DFT-r2SCAN gives Se incorporated on the O sublattice (SeO) in trigonal yttrium oxyfluoride a Q<sub>Bader</sub>(Se), q = +6 of 1.99 e, a Q<sub>Bader</sub>(Se), q = +4 of 0.81 e, a Q<sub>Bader</sub>(Se), q = +2 of -0.17 e, a Q<sub>Bader</sub>(Se), q = 0 of -1.19 e, a Q<sub>Bader</sub>(Se), q = -1 of -1.21 e and a Q<sub>Bader</sub>(Se), q = -2 of -1.23 e.